At the DFT (r2SCAN) level, Be migration by the interstitial mechanism in MoC [P-6m2] (remark: not checked against measurements) shows a migration barrier (within the (001) plane) of 4.66 eV, a upper bound on the migration barrier (in all three dimensions) of 6.03 eV and a solution energy at the highest saddle (against bulk Be) of 5.06 eV.
At the DFT (r2SCAN) level, a Zn atom (bonded to 4 O; 3.12 Å from the defect) at interstitial H (charge +1; as a hydroxyl; nearest metals Zn at 2.3 Å, Ga at 2.6 Å, Ga at 2.7 Å, In at 2.9 Å and Zn at 2.9 Å) in amorphous 1:1:4 indium-gallium-zinc oxide (remark: not checked against measurements; a learned potential made the glass; without the cell's charged background, about 0.2 eV higher per unit of positive charge; with the core hole its sign may differ) shows an initial-state Zn 1s binding-energy shift (relative to its element's mean in the defect-free film) of 0.13 eV and an initial-state Zn 1s binding-energy shift (relative to the same atom without the defect) of 0.25 eV.
At the LAK on r2SCAN geometries level, a Zn atom (bonded to 5 O; 3.06 Å from the defect) at an O vacancy holding two H (charge 0; as two H on metals; the missing O was bonded to 2 In, 1 Ga and 1 Zn; nearest metals In at 2.0 Å, In at 2.2 Å, Ga at 2.3 Å, Zn at 2.8 Å and Ga at 3.3 Å) in amorphous 3:1:2 indium-gallium-zinc oxide (remark: such values missed their lab check; a learned potential made the glass; includes a lasting rearrangement of the glass) shows a quadrupole coupling C_Q of ⁶⁷Zn of 12.8 MHz.
At the r2SCAN on r2SCAN+rVV10 geometries level, the reaction Si-N + HBr → Si-Br + H-N of one molecule with one Si-N bond in Si-rich a-SiN:H with 13 at.% H (Si52N56H16 model) (at one 1.75 Å bond picked as typical, with the attacked Si bonded to 1 H and 3 N, and the leaving N to 3 Si at angles of 108° and 133° to the bond) (remark: not checked against measurements; the glass is a bond-switching model) shows an energy of the molecule beside the bond before it reacts (relative to the free gas and the empty glass) of 2.18 eV.
At the HISS level, a vacancy on the N sublattice next to Ga at the Al position (V_N–Ga_Al) in AlN (net spin 1 μB at charge 0 and 0 μB at charge -1, in a metastable form at charge 0) (remark: such values missed their lab check) shows a relaxation energy (charge 0, from the geometry of charge -1) of 0.87 eV, a Huang Rhys factor (charge 0, from the geometry of charge -1) of 16, an effective phonon energy (charge 0, along the 0/-1 configuration coordinate) of 46 meV, a relaxation energy (charge -1, from the geometry of charge 0) of 0.84 eV, a Huang Rhys factor (charge -1, from the geometry of charge 0) of 15 and an effective phonon energy (charge -1, along the 0/-1 configuration coordinate) of 48 meV.
According to HISS, an O vacancy with 2 H atoms added near the interface between HfO2 and GaN(0001) (0.8 Å into the amorphous HfO2 from interface 1, the Ga face, (0001), of GaN against HfO2) (remark: one site in one model; the passivant doesn't stay bonded at the defect; includes a wider rearrangement of the stack; the same calculation in HSE06 missed its lab check) has a transition level above valence band of GaN (+4/+2) of 1.49 eV.
At the hybrid DFT (HSE06) level, Zr at the Al position next to La at the Al position (Zr_Al–La_Al) in sapphire (Al2O3) (charge 0, spin 1/2, about C3 symmetry, nucleus: Al with 6 O at 1.84 to 2.01 Å, 3.56 Å from the atom with the most spin, mean of 3 alike) shows a quadrupole coupling eQVzz/h of ²⁷Al of -4.51 MHz, a field-gradient asymmetry η of 0.64, a net spin on the atom (in its Voronoi cell) of 0.001 electrons and a net p spin on the atom (in its PAW sphere) of 0.001 electrons.
At the r2SCAN+rVV10 level, a single Fe atom adsorbed on TiN(111) with a complete O overlayer at the bulk-continuation N sites (remark: this method missed its lab check on metal adatoms; an idealized termination) shows an adsorption energy from the free atom (negative if bound) of -2.915 eV.
According to RPBE, a single Mo adatom on the Si-terminated C11b MoSi2(001) surface (ideal cut, lowest-energy termination) (remark: the same calculation in r2SCAN missed its lab check on pure metals' adatoms; its lowest form is Mo on Si's site plus Si adatom; this ideal face wouldn't be stable in equilibrium) has a migration barrier of 1.00 eV, a migration barrier counted from the lowest metastable state on its path of 0.49 eV and a saddle-point energy relative to the unreconstructed defect of 0.40 eV.
According to ωB97X-D3(BJ), the transition state of the gas-phase ligand exchange Ni(EtCp)2 + AlCl3 → Ni(EtCp)Cl + Al(EtCp)Cl2 (triplet path, step 1 of 2) has a Al-C distance (bond that the reaction forms) of 2.10 Å and a Al-C Mayer bond order (bond that the reaction forms) of 0.71.
At the DFT (r2SCAN) level, Nb at the Hf position (Nb_Hf) in m-HfO2 (in its lowest form at each charge) (remark: not checked against measurements) shows a transition level above valence band (0/-1) of 3.75 eV, a pressure coefficient of the transition level's height above the valence band (0/-1) of 24 meV/GPa and a pressure coefficient of the transition level's depth below the conduction band (0/-1) of -19 meV/GPa.
At the ωB97M-V/SMD//B3LYP-D4 level, the SiF3-N(SiH3)2 + H2O reaction in aqueous solution (Si–N cleavage, silicon nitride cluster model) (6 further explicit waters, in pure water, an alternative to the lowest path found, associative path) (remark: this method missed its lab check; ωB97M-V's Si-N barriers are far below those from measured etch rates) shows a Gibbs energy barrier at 25 °C (largest rise from the reactants or any minimum reached first) of 38.7 kJ/mol.